Simulation summary

PBEsol gives SrLaAgSeTe2 [Cmcm] a lowest optical-branch frequency at the BZ center (negative for an imaginary mode) of 40.37 cm⁻¹.
PBEsol+D3(BJ) gives Zn2SnGePAs3 [P1] a mean atomic volume of 22.3 A^3/atom.
r2SCAN predicts that MgAl2O4 [R3m] has a total-energy difference E − E_Fd-3m of 47.65 meV atom⁻¹.
HSE06 predicts that epsilon-Ag3Sn has a lowest optical-branch frequency at the BZ center (negative for an imaginary mode) of 63.26 cm⁻¹.
HSE06 predicts that Sn2Se2S [Pm] (remark: doubtful: it includes the strain energy of another functional's geometry) has an E_f of -0.34 eV/atom.
PET-OMat-S (machine-learned potential) gives SrPbFeNbO6 [F-43m] (remark: not the ground state) a mean atomic volume of 12.7 A^3/atom.
HSE06 gives CsInW2O8 [P-3m1] (-2% biaxial strain in the (10-10) plane) a calculated lowest direct bandgap of 6.298 eV.
HSE06 predicts that Ba2Ag2SeTeBr2 [P4mm] has a mean atomic volume of 30.0 A^3/atom.
r2SCAN gives HfNiPtPd [Pmmm] (cell parameters taken from HfRhPtPd) a net spin moment of 0.00 μB/atom.
r2SCAN predicts that Mg2Rh3In [Cmmm] (-1.5% uniaxial strain along [100]) has a lowest optical-branch frequency at the BZ center (negative for an imaginary mode) of 88.45 cm⁻¹.
rVV10 gives InGe2SbSe5 [P3m1] a bulk modulus K of 36 GPa.
PBEsol gives ScAg3As2O8 [C2/m] (2 GPa) a lowest optical-branch frequency at the BZ center (negative for an imaginary mode) of -33.85 cm⁻¹.
PET-OMat-S (machine-learned potential) gives LaZnSi [P6_3/mmc] (remark: without LO-TO splitting) an ω_max(Γ) of 316 cm⁻¹.
MS-B86bl predicts that ReSn2S2Se4 [P3m1] has an electronic density of states near the Fermi level (within about 0.2 eV) of 0.353 states/eV per atom.
r2SCAN+D3(BJ) gives Hf3SSe4Te [P3m1] (+0.5% [11-20] uniaxial strain) a calculated energy band gap of 0.00 eV.
GW (G0W0@HSE06) predicts that TlHfS2Cl [P2_1/m] (-1.5% [010] uniaxial strain) has a calculated energy band gap of 2.68 eV.
Stillinger-Weber (force field) predicts that Hg3STe2 [Imm2] has an isotropic shear modulus μ (Hill approximation) of 15.93 GPa, an aggregate Young's modulus Y (VRH) of 43.07 GPa, a Poisson's ratio (Voigt–Reuss–Hill average) of 0.352, a longitudinal sound speed in the polycrystalline material of 2.940 km s⁻¹, a speed of sound (shear waves, polycrystal) of 1.406 km s⁻¹ and a θD from the mean sound velocity of 150.6 K.
PET-OMat-S (machine-learned potential) predicts that wurtzite MgTe has a κl,avg (300 K) of 11.56 W/m-K, a lattice thermal conductivity perpendicular to the c axis at 300 K of 11.12 W/m-K, a c-axis lattice thermal conductivity at 300 K of 12.43 W/m-K and a κl,avg (300 K, no isotope scattering) of 12.00 W/m-K.
rVV10 predicts that TaNb3Se2 [P4mm] has an electronic density of states near the Fermi level (within about 0.2 eV) of 0.683 states/eV per atom, an isotropic shear modulus μ (Hill approximation) of 42.98 GPa, an aggregate Young's modulus Y (VRH) of 108.9 GPa, a C11 of 224.3 GPa, a C12 of 98.71 GPa and a C13 of 30.29 GPa.
PBEsol0 gives GeSi7 [P-4m2] (biaxially strained by +4.5% in the (001) plane) (remark: doubtful) a calculated lowest direct bandgap of 1.204 eV.
LDA predicts that TaNb3AsBi3 [Pmm2] (remark: doubtful: it includes the strain energy of another functional's geometry) has an E_f of 0.10 eV/atom.
PBEsol predicts that LuAlO3 [Pmc2_1] has a calculated energy band gap of 4.20 eV.
r2SCAN gives Ba2AuSi [R3m] an electronic density of states near the Fermi level (within about 0.2 eV) of 0.649 states/eV per atom, an average band velocity magnitude at EF of 3.416 10⁵ m/s, a Drude ħω_p (rms average over x, y and z) of 2.476 eV, an intraband plasma energy for polarisation parallel to the basal plane of 2.871 eV, an unscreened plasma frequency along c of 1.377 eV and a bulk resistivity × MFP, directional mean of 31.41 10⁻¹⁶ Ω m².
r2SCAN gives WRh4Al3 [P4/mmm] an electronic density of states near the Fermi level (within about 0.2 eV) of 0.298 states/eV per atom.